First-principles data

* α-Si3N4 (space group P31c), point defect Si_i: r²SCAN with HSE06 band edges (remark: further charges may be stable) spectral width of the emission at T = 300 K (e⁻ capture, initial q = +2) 0.60 eV
* tetragonal Ba2ZnN2 (space group I4/mmm), point defect H_i: DD-RSH-CAM ε(+1/0) − Ev 1.65 eV, Ec − ε(+1/0) 0.01 eV
* beta-NaFeO2-type LiInSe2, point defect Mg_In: r²SCAN+rVV10 with HSE06 band edges spectral width of the emission at T = 300 K (e⁻ capture, initial q = 0) 0.36 eV
* orthorhombic Ca2Ni3 (space group Cmce), (010) slab, outermost layer Ca, subsurface Ni: r²SCAN E_surf 0.88 J m⁻²
* cubic Sr6ZrO8 (space group Fm-3m), point defect Al_Zr: r²SCAN with HSE06 band edges (remark: further charges may be stable) ε(0/−1) − Ev 1.64 eV, Ec − ε(0/−1) 3.66 eV
* rhombohedral Ti3W(PO4)6 (space group R3), point defect Ti_W: r²SCAN with HSE06 band edges ZPL (e⁻ capture at q = -1) 2.55 eV, reorganisation energy λ for electron capture by a centre of charge -1 1.23 eV, mean phonon energy ħω for electron capture at q = -1 79 meV, lower-bound Huang-Rhys factor for capture of an electron by the defect with charge -1 15.5, configuration-coordinate crossing-point barrier for electron capture by the -1 charge state 0.35 eV, peak photon energy emitted if electron capture by the -1 charge state is radiative 1.32 eV
* monoclinic Sr2LuIrO6 (space group P21/c), (010) slab, outermost layer O, subsurface O: r²SCAN magnetic moment within the atomic spheres of the uppermost Ir atoms 0.89 Bohr magnetons
* CaAl2Si2-type BaCd2As2, (10-12) slab, outermost layer As, subsurface Cd, from the bulk band edges: r²SCAN+rVV10 EA 3.52 eV